Computed values

HISS gives a neutral gallium antisite on the scandium site (next to 4 Cu, 1 Ga, 3 Ru and 6 Sc) in rhombohedral Sc4RuCu2Ga (space group R-3m, No. 166) (32-site supercell) an electronic density of states near the Fermi level (within about 0.4 eV) of 0.442 states/eV per atom.

WC predicts that trigonal Zr2N2Te (space group P-3m1, No. 164) has an electronic density of states near the Fermi level (within about 0.4 eV) of 0.132 states/eV per atom.

optB86b-vdW gives a neutral tin vacancy in hexagonal Zr5BSn3 (space group P6_3/mcm, No. 193) (36-site supercell) an electronic density of states near the Fermi level (within about 0.4 eV) of 0.688 states/eV per atom.

r²SCAN+rVV10 gives Mg substituting for Ti (11-fold site) in Ti6GeSi2 (space group P31m) (1 in 18) an electronic density of states near the Fermi level (within about 0.4 eV) of 0.663 states/eV per atom.

r²SCAN+D3(BJ) predicts that a selenium-on-phosphorus substitution in tetragonal Sc2HfP2 (space group P4/mbm, No. 127) (substitution level 1/16) has an electronic density of states near the Fermi level (within about 0.4 eV) of 0.636 states/eV per atom.

r²SCAN+SOC gives In4Ga3AlSe8 (space group P-42m) an electronic density of states near the Fermi level (within about 0.4 eV) of 0.118 states/eV per atom.

DFT (PBEsol) gives a cadmium-on-zinc substitution in hexagonal SrMgZn (space group P-6m2, No. 187) (substitution level 1/12) an electronic density of states near the Fermi level (within about 0.4 eV) of 0.763 states/eV per atom.

vdW-DF-cx gives a titanium-on-antimony substitution (site 2 of 3) in hexagonal Sb2Te (substitution level 1/24) an electronic density of states near the Fermi level (within about 0.4 eV) of 0.280 states/eV per atom, a DOS spin polarization near EF of 30.86 %, a net μ_spin per cell of 1.001 μ_B and a maximum local spin moment of 0.936 μ_B.